Computed values

Q: What does r2SCAN give for a Ga atom (bonded to 4 O at 1.82 to 1.89 Å) (the 3rd highest in coupling of 3 such) in amorphous InGaZnO4 of low density (5.24 g/cm³) (defect-free, quenched sample 7) (remark: such values missed their lab check; a learned potential made the glass)?
A: The gallium-71 quadrupolar coupling C_Q is -17.3 MHz and the asymmetry η_Q of the quadrupole coupling tensor is 0.61.

Q: What does HSE06 on r2SCAN geometries give for a Ga atom (bonded to 5 O; 3.10 Å from the defect) at interstitial H (charge +1; as a hydroxyl; nearest metals Ga at 2.4 Å, Ga at 2.6 Å, Ga at 2.6 Å, Ga at 3.1 Å and Ga at 3.4 Å) in amorphous Ga2O3 (a-Ga2O3) (remark: such values missed their lab check; a learned potential made the glass; includes a lasting rearrangement of the glass)?
A: The gallium-71 quadrupolar coupling C_Q is -16.6 MHz.